formula, symmetry, method, formation enthalpy [eV atom⁻¹]
CaCuSiGe2, I4mm, PET-OMat-S (machine-learned potential), -0.28
Rb2LiBi, Cmcm, MACE-MPA-0 (machine-learned potential), -0.39
In4NSbAs2, Pm, r2SCAN, -0.12
BaMg2Pb3S6, C2/m, PBEsol, -1.06